First-principles data

Cu2GaAlO4 (P-3m1, trigonal), with the lattice vectors of Cu2InAlO4 by PBE => compression modulus 93 GPa
SrBaTi2O6 (Fm-3m, cubic) by PBE => compression modulus 167 GPa